DFT results

With rev-vdW-DF2, we obtain for an ordered monolayer of the thiol C12H26S (R-SH → RS* + ½ H2, R = dodecyl) on clean ZrN(100) surface (2-molecule cell, 3.82 molecules/nm²) (remark: not checked against measurements) a monolayer formation energy per molecule from the uncoated substrate and the vapor (negative values favorable) of -2.86 eV, a grafting energy per unit area from the vapour onto the ungrafted surface (negative = favourable) of -10.9 eV/nm² and a work function of the surface without the monolayer of 2.73 eV. With HSE06-D3(BJ)//r2SCAN+rVV10, we obtain for the reaction Ge2H6(g) + Cl* → GeH3* + GeH3Cl(g) (exchange with a surface group; the two bonds swap partners) at a surface Ge atom on chlorine-terminated Ge(110) surface (1.36 nm² slab cell) (remark: not checked against measurements; a higher saddle may lie on the way; includes the strain of a crowded layer; other bonds change too; the products lie above the transition state; the saddle covers only a later part of the step) an Ea from the adsorbed state of 0.59 eV, a transition-state energy relative to the separated reactants of 0.27 eV and a max(Ej − Ei) over all states i and later states j of the reaction path, including the desorbed state of 0.59 eV. With r2SCAN+rVV10, we obtain for the band of the Sn-O stretch of OH bonded to Hf and Sn (one mode per cell) at the reacting site after the step Sn-O-H* + HfCl4 → Sn-O-HfCl3* + HCl (earlier: SnCl4 binds at O-H and loses Cl as HCl, then H2O replaces the grafted group's Cl with OH, releasing HCl (three times)) on low-cristobalite SiO2(101) (single-silanol coverage: 4.9 nm⁻²) (lateral cell size 1.6 nm²) (remark: such values missed their lab check in r2SCAN+rVV10; the product may have lower forms; less sure, as it couples to atoms that were held) a harmonic vibrational wavenumber ν̃ of 506 cm⁻¹. With r2SCAN ΔSCF, we obtain for an In atom (neighbours O at 2.07, 2.14, 2.16 and 2.20 Å; H at 1.80 Å; nearest metal Ga at 3.03 Å; 1.8 Å from the defect) at an O vacancy holding two H (charge 0; as two H on metals; the missing O was bonded to 3 In; nearest metals In at 1.9 Å, In at 2.1 Å, In at 2.3 Å, In at 3.1 Å and Ga at 3.4 Å) in amorphous indium gallium zinc oxide with an atomic ratio of In:Ga:Zn = 2:1:1 (remark: not checked against measurements; a learned potential made the glass) an In 3d chemical shift in binding energy, referenced to the average of all In sites in the defect-free film of 0.22 eV. Calculations on a parallel bilayer of Bi2Te3 in AbCaB CaBcA stacking (site order: bottom to top, uppercase = anion) with HSE06 on r2SCAN+rVV10 geometries (remark: not checked against measurements) yield a calculated energy band gap of 1.06 eV. Calculations on a surface Cu atom (bonded to 9 Cu, and to N of the adsorbate; 0.3 Å above the adsorbate-free surface's top heavy atom; one of 2 alike) beside intact adsorbed Zr(NMe2)4 on bare Cu(111) (coverage 0.67 per nm²) with PBEsol ΔSCF on r2SCAN+rVV10 geometries (remark: its lab check passed, but had no case like this) yield a BE(Cu 2p3/2) relative to the Fermi edge with single-line experimental calibration of 932.60 eV and a ΔBE(Cu 2p3/2) vs. the substrate peak of -0.21 eV. Calculations on vacancy-mediated migration of Be in B2 Nb1 [#191] (substitutional on the Nb site, paired with V_Nb) with r2SCAN yield a Bader charge of Be in the lowest-energy configuration of 1.64 e, a magnetic moment of Be in the lowest-energy state of 0 μB, a ground-state relaxation volume of -5.9 Å³ and a minimum Be-B distance in the ground state of 1.88 angstrom. Calculations on the vapor-phase conversion of WH3Cl2 and AlH3 into WH4Cl and AlH2Cl by exchange of ligands with ωB97X-D3(BJ) yield a W–Cl bond distance (reacting bond, first reactant) of 2.24 angstrom, a Mayer bond order of the reacting W-Cl bond in the first reactant of 1.19, a Hirshfeld partial charge on the W atom of the first reactant of 0.41 e, a d(Al–H) of the reacting bond in the second reactant of 1.59 angstrom, a Mayer bond order of the reacting Al-H bond in the second reactant of 0.95 and a Hirshfeld atomic charge q(Al) in the second reactant of 0.49 e. Calculations on a gain peak (mostly the C-H stretch of CH3 bonded to N) in the infrared difference spectrum (after less before, reacting groups only, field normal to the surface, 20 cm-1 line width) of the step SiMe2(NMe2)2 → SiMe2(NMe2)* + NMe2* on bare monoclinic HfO2(-111) (1.3 nm² cell) with r2SCAN+rVV10 (remark: such values missed their lab check in r2SCAN+rVV10; the product may have lower forms) yield a harmonic vibrational wavenumber ν̃ of 3078 cm⁻¹. Calculations on a Zn atom (bonded to 4 O at 1.97 to 2.05 Å) in amorphous indium gallium zinc oxide with an atomic ratio of In:Ga:Zn = 2:1:3 (pristine structure from quench run 5) with LAK on r2SCAN geometries (remark: such values missed their lab check; a learned potential made the glass) yield a ⁶⁷Zn quadrupole coupling constant (C_Q) of -10.8 MHz. Calculations on an Ag-on-Ga substitution (Ag_Ga) in beta-Ga2O3 (charge -1, spin 1/2, on the Ga site with 6 O at a mean 2.00 Å, about C1 symmetry, nucleus: O with 2 Ga at 1.81 to 1.90 Å and 1 Ag at 2.15 Å, 2.15 Å from the atom with the most spin) with DD-PBE0 on HSE06 geometries yield a ¹⁷O isotropic hyperfine coupling constant of -46.9 MHz, an axial component of the ¹⁷O hyperfine tensor, (A∥ − A_iso)/2 of -20.6 MHz, a ¹⁷O NQCC of 4.75 MHz and a spin-up minus spin-down electron count in the atom's Voronoi cell of 0.118 electrons. With RPBE//rev-vdW-DF2, we obtain for dissociation of adsorbed SiH2I2 into SiH2I* and I* on Si-terminated TaSi2(10-12) bearing 7.9 CH3O per nm² (simulation cell of 1.53 nm² in the surface plane) (remark: the surface itself rearranges; the layer rearranges into a lower form than its reference; an adsorbed state may be short-lived; it may split as it lands; the layer has a lower arrangement that the search missed; counts from the reactant's rearranged layer; the top may be too high, as its layer is in a higher form than the reactant's; the search may have missed a lower arrangement of the layer; may include a further rebuilding of the surface; the barrier may be far too high, as the top wasn't joined to the reactant; no saddle, as the path falls straight to the products; further bonds break past the saddle; the reactant is unbound in this method, so this means little) a maximum energy along the proposed reaction path, relative to the adsorbed reactant of 2.62 eV. Calculations on a Ti-on-Si substitution next to a H interstitial (Ti_Si–H_i) in β-Si3N4 (total spin moment of 1 μB in the 0 charge state and 0 μB in the -1 charge state, with a metastable structure in the 0 charge state) with r2SCAN (remark: a lower electronic state was found; one vibration describes it poorly; from an extrapolated curve; such barriers missed their lab check, and real ones can be far lower) yield a hole capture barrier Eb (classical, CCD, initial charge state q = -1) of 0.05 eV. With HSE06 ΔSCF on r2SCAN geometries, we obtain for an O atom (neighbours Zn at 1.91 Å (which has 4 O), Zn at 1.93 Å (4 O), In at 2.06 Å (5 O)) in amorphous indium gallium zinc oxide with an atomic ratio of In:Ga:Zn = 1:1:2 (pristine structure from quench run 7) (remark: not checked against measurements; a learned potential made the glass) an O 1s chemical shift in binding energy, referenced to the average of all O sites in the defect-free film of -0.41 eV. Calculations on rupture of the silicon–carbon bond of the low-k organosilicate model compound Si(OH)3-CH3 by HF in an aqueous medium (without additional explicit water molecules, etchant 1 mol L⁻¹, associative route) with PBE0-D3(BJ)/SMD//B3LYP-D4 (remark: this method missed its lab check) yield an effective activation Gibbs energy at 25 °C (maximum rise above the lowest preceding minimum, reactants included) of 152.4 kJ/mol and a log10 k (Eyring, per bond, k in s⁻¹, 25 °C, 1 M etchant) of -13.9. With HSE06, we obtain for interstitial hydrogen in amorphous indium–gallium–tin–zinc oxide, In:Ga:Sn:Zn = 2:1:1:2 (mean over sites, Fermi level at the conduction band minimum, against ½H2) (remark: a learned potential made the glass; not checked against measurements) an E^f (q = +1) of -0.90 eV and a defect formation energy ΔEf(q = -1) with q = -1 limited to hydride geometries of 1.28 eV. With transition-state theory on HSE06-D3(BJ)//r2SCAN+rVV10, we obtain for the reaction H2O → OH* + H* (dissociative adsorption) on bare wurtzite ZnO(10-10) (periodic cell with a 1.34 nm² cross section) (remark: r2SCAN+rVV10 missed its lab check on barriers; a higher saddle may lie on the way; a lower path may exist) a log10 of the rate constant (s⁻¹) for reaction from the adsorbed state at 100 °C of 6.9, a log10 of the rate constant (s⁻¹) for reaction from the adsorbed state at 200 °C of 8.3, a log10 of the rate constant (s⁻¹) for reaction from the adsorbed state at 300 °C of 9.2 and a log10 of the rate constant (s⁻¹) for reaction from the adsorbed state at 400 °C of 9.8. With PBEsol ΔSCF on HSE06 geometries, we obtain for an O atom (bonded to 1 H at 0.96 Å and 2 Al at 1.89 to 1.99 Å; bonded to the added H; 2.6 Å into the amorphous Al2O3 from the interface) at interstitial H (charge +1; 1.9 Å into the amorphous Al2O3 from the interface) in a stack of amorphous HfO2 on amorphous Al2O3 (remark: atoms' shifts narrowly missed their lab check; one small model of the interface) an O 1s BE shift (reference: mean peak position inside the amorphous Al2O3, defect absent) of 2.31 eV, an O 1s binding energy shift due to initial-state effects, relative to the line averaged over the interior of the amorphous Al2O3 before the defect is introduced of 1.91 eV and a core-hole relaxation contribution to the O 1s chemical shift vs. the defect-free a-Al2O3 interior average of 0.40 eV. Calculations on the reaction CH3* → CH2* + H* (decomposition of an adsorbed fragment; the group's H moves to a surface Si atom that is bonded to its site, and its C atom bonds to a surface Si atom that is bonded to its site) at neighbouring atoms of two dimers in one row (Si-CH3 and Si-H) on otherwise clean Si(001)-2×1 (2.36 nm² cell) with transition-state theory on RPBE//r2SCAN+rVV10 (remark: r2SCAN+rVV10 missed its lab check on barriers; a state with two lone dangling bonds may have a lower, spin-polarized form) yield a log₁₀[k(400 °C)/s⁻¹] for the barrier-crossing step of -0.1, a log₁₀[k(600 °C)/s⁻¹] for the barrier-crossing step of 2.9, a log₁₀[k(800 °C)/s⁻¹] for the barrier-crossing step of 4.7 and a log₁₀[k(1000 °C)/s⁻¹] for the barrier-crossing step of 6.0. Calculations on Si-N hydrolysis at SiF2-NH in the silicon nitride model ring SiF2NH(SiH2NH)3 (aq) (extra explicit H2O: 3, medium: pure water, mechanism: associative) with PBE0-D3(BJ)/SMD//B3LYP-D4 (remark: this method missed its lab check) yield a free energy of the pre-reaction complex with respect to the isolated reactants at 25 °C of 18.9 kJ/mol, a ΔG_TS1 relative to the sum of the isolated reactants (Si–O bond making, T = 25 °C) of 41.4 kJ/mol, a ΔG of the first intermediate (adduct) vs. separated reactants at 25 °C of 26.0 kJ/mol, a Gibbs free energy change from the isolated reactants to the second transition state (hydrogen transfer) at 25 °C of 34.8 kJ/mol, a relative free energy at 25 °C of the adduct formed as the second intermediate, with the sum of the isolated reactants set to zero of 21.2 kJ/mol and a relative Gibbs energy of the third transition state (hydrogen transfer, 25 °C, separated reactants = 0) of 25.9 kJ/mol. With r2SCAN+rVV10, we obtain for Co_5 on O-terminated TiN(111) (O filling the next N layer's sites, H on 1/3 of the O) (lowest-lying isomer found, unreacted with the support) (remark: this method missed its lab check; a larger cell may hold a lower, longer shape; rests on an intact structure that is metastable against reacting with the surface; an idealized termination; the reference is hcp Co, though this method puts fcc lower) an E_form per atom (vs. bulk metal) of 2.12 eV. Calculations on a Mg-on-B substitution next to an O-on-N substitution (Mg_B–O_N) in h-BN [#194] (at the measured lattice, charge +1, spin 1/2, about Cs symmetry, nucleus: N with 3 B at 1.44 to 1.45 Å, 2.43 Å from the atom with the most spin, mean of 2 alike, the lower in isotropic coupling's size of 2 such) with r2SCAN on HSE06 geometries (remark: in a test radical the isotropic part was over 25% off the all-electron value) yield a ¹⁴N isotropic hyperfine coupling constant of 5.81 MHz and a nitrogen-14 anisotropic hyperfine parameter (A∥ − a)/2 of 1.99 MHz. Calculations on [Cr(C2H4NO2)2(H2O)2]⁺(aq) (octahedral, quartet, ligand bound by 2 amine N and 2 carboxyl O; ligand, in any protonation state: glycinate) with ωB97M-V/SMD//B3LYP-D4 with no outer waters yield a highest occupied MO energy of -10.428 eV, an energy of the lowest unoccupied molecular orbital (which may be diffuse) of 0.478 eV, a solvation energy ΔE_solv in implicit solvent of -456.7 kJ/mol and a dipole moment μ about the centre of mass of 22.37 D. Calculations on the ligand transfer Cl* + Sn(acac)2 → acac* + SnCl(acac), which hands acac to a top Cu atom (originally bonded to 3 Cl) on CuCl(110) (1.60 nm² cell) with RPBE//r2SCAN+rVV10 (remark: r2SCAN+rVV10 missed its lab check on barriers; a higher saddle may lie on the way; a lower path may exist; the saddle may be that of another motion; the whole slab distorted, so it may not be the real surface) yield an Ea from the adsorbed state of 1.35 eV, a transition-state energy relative to the separated reactants of 1.58 eV and an Ea,rev (from the adsorbed products) of 0.32 eV.